First-principles data

Task: estimate the r2SCAN+rVV10 result for a surface Si atom (bonded to 3 Si, and to Cl of the adsorbate; 0.3 Å below the adsorbate-free surface's top heavy atom) beside reacted HCl (split into Cl (on Si) and H (on Si)) on clean Si(100)-p(2×2) with buckled dimers (coverage 0.85 per nm²) (remark: other products may be lower).
Answer: minimum Si–Si bond length 2.36 Å, largest bond length d(Si–Si) 2.41 Å and length of the Si-Cl bond to the adsorbed species 2.08 Å

Q: What does r2SCAN+rVV10 give for a surface Si atom (bonded to 2 Si and 4 Ti, and to As of the adsorbate; 0.1 Å above the adsorbate-free surface's top heavy atom) beside reacted AsH3 (split into AsH2 (on Si and Ti) and H (on Si and Ti)) on bare (001) surface of C54-TiSi2 (coverage 0.64 per nm²) (remark: the thin slab distorts; the surface is metastable, as it has a lower form; other products may be lower)?
A: The minimum Si–Si bond length is 2.48 Å, the largest bond length d(Si–Si) is 2.58 Å, the shortest Si–Ti bond is 2.64 Å, the largest bonded Si–Ti distance is 3.01 Å and the length of the Si-As bond to the adsorbed species is 2.43 Å.